Computed values

DFT-PBE predicts that Cu2ZnSnO4 in P-3m1 has a heat of formation of -0.84 eV/atom. MACE-MPA-0 (machine-learned potential) gives Cd2LaTaN4 in I-4m2 a heat of formation of -0.47 eV/atom. SCAN gives CaSnO2 in Pmma (remark: doubtful: it includes the strain energy of another functional's geometry) a heat of formation of -2.17 eV/atom. DFT-PBEsol predicts that AgBiPI in R3m has a heat of formation of -0.09 eV/atom. DFT (LDA) gives PbZrO3 in P4mm a heat of formation of -2.76 eV/atom. DFT-PBEsol gives Sr2TiMnO6 in Fm-3m (remark: not the ground state) a heat of formation of -2.86 eV/atom. TPSS predicts that ReCoGe2 in P21 (remark: doubtful: it includes the strain energy of another functional's geometry) has a heat of formation of -0.06 eV/atom. MACE-MPA-0 (machine-learned potential) predicts that MgSnO2 in P4mm (remark: doubtful: it includes the strain energy of another functional's geometry) has a heat of formation of -1.89 eV/atom.